Simulation summary

With PBEsol on r2SCAN+rVV10 geometries, we obtain for perovskite SrTiO3 with 3 Sr replaced by Ba in a supercell of 8 formula units (one quasi-random cell, stress-free, space group Cm, pseudocubic axes a ≤ b ≤ c) (remark: not checked against measurements) a mean Born effective charge of Ti along a of 6.84 e, a mean Born effective charge of Ti along b of 6.81 e, a mean Born effective charge of Ti along c of 6.81 e, a mean Born effective charge of O along a of -3.16 e, a mean Born effective charge of O along b of -3.15 e and a mean Born effective charge of O along c of -3.15 e.
Calculations on an anatase cell of 8 TiO2 units in which indium replaces 1 of the titanium atoms and fluorine replaces 1 of the oxygen atoms (lowest arrangement found, stress-free, space group Cmm2, the ideal anatase cell's axes a ≤ b) with PBEsol on r2SCAN+rVV10 geometries (remark: not checked against measurements) yield a mean Born effective charge of Ti along a of 6.08 e, a mean Born effective charge of Ti along b of 6.48 e, a mean Born effective charge of Ti along c of 5.57 e, a mean Born effective charge of In along a of 3.51 e, a mean Born effective charge of In along b of 3.65 e and a mean Born effective charge of In along c of 4.11 e.
Calculations on rutile-phase TiO2 ((111) film at -3% biaxial strain, space group Cm, the ideal rutile cell's axes a ≤ b) with PBEsol on r2SCAN+rVV10 geometries (remark: not checked against measurements) yield a mean Born effective charge of Ti along a of 6.46 e, a mean Born effective charge of Ti along b of 6.46 e, a mean Born effective charge of Ti along c of 7.49 e, a mean Born effective charge of O along a of -3.23 e, a mean Born effective charge of O along b of -3.23 e and a mean Born effective charge of O along c of -3.74 e.
With PBEsol on r2SCAN+rVV10 geometries, we obtain for a (110) superlattice of perovskite SrTiO3 and SrHfO3 (1 and 1 cation planes in turn, stress-free, space group P21, pseudocubic axes a ≤ b) (remark: not checked against measurements) a mean Born effective charge of Ti along a of 6.03 e, a mean Born effective charge of Ti along b of 6.09 e, a mean Born effective charge of Ti along c of 5.28 e, a mean Born effective charge of O along a of -2.90 e, a mean Born effective charge of O along b of -2.92 e and a mean Born effective charge of O along c of -2.68 e.